{"formula": "trigonal Mg₂CdZn₃Se₆", "sg": "P3m1, #156", "xc": "DFT (r2SCAN)", "remark": "without LO-TO splitting", "maximum zone-center phonon frequency (no LO-TO splitting) [cm^-1]": 332}
{"formula": "trigonal SrCuO₆I", "sg": "P312, #149", "case": "[11̄00] axis strained uniaxially by +1.5%", "xc": "hybrid DFT (HSE06)", "unit cell dimension a [Å]": 5.154, "calculated density [g/cm^3]": 5.064, "d_max from Sr to its first coordination shell [Å]": 2.535}